First-principles data

Crystal & Symmetry & Case & Method & Result \\
\hline
TlAuI2 & C2/m & +1% uniaxial strain along [001], other dimensions held & SCAN+rVV10 & energy relative to the unstrained structure 0.242 meV per atom; uniaxial stress (+ tensile, − compressive) 0.213 GPa \\
In2Al5P3As4 & R3m, No. 160 & -3% uniaxial strain along [0001] & MACE-MPA-0+D3(BJ) (machine-learned potential) & energy relative to the unstrained structure 8.054 meV per atom; uniaxial stress (+ tensile, − compressive) -3.661 GPa \\
Ga3VO7 & R3m, No. 160 & +2% biaxial strain in the (11-20) plane, other dimensions held & r2SCAN & energy relative to the unstrained structure 10.21 meV per atom; ⟨σ∥⟩ (tension positive) 6.639 GPa \\
tetragonal BaO2 & I4/mmm, No. 139 & -4.5% biaxial strain in the (110) plane & r2SCAN & energy relative to the unstrained structure 43.77 meV per atom; ⟨σ∥⟩ (tension positive) -10.21 GPa \\
Cu3VS3Se & R3m, No. 160 & +0.75% uniaxial strain along [11-20] & PBEsol & energy relative to the unstrained structure 0.206 meV per atom; uniaxial stress (+ tensile, − compressive) 0.458 GPa \\
skippenite (Bi2Se2Te) & R-3m & -0.75% biaxial strain in the (0001) plane & PET-OMat-S+D3(BJ) (machine-learned potential) & energy relative to the unstrained structure 0.582 meV per atom; ⟨σ∥⟩ (tension positive) -0.431 GPa \\
HfSn3O8 & P-4m2 & -1.5% uniaxial strain along [001] & PBEsol & energy relative to the unstrained structure 1.290 meV per atom; uniaxial stress (+ tensile, − compressive) -1.986 GPa \\
ZnSeF & C2, No. 5 & +1.6% biaxial strain in the (001) plane & MACE-MPA-0+D3(BJ) (machine-learned potential) & energy relative to the unstrained structure 1.635 meV per atom; ⟨σ∥⟩ (tension positive) 0.777 GPa \\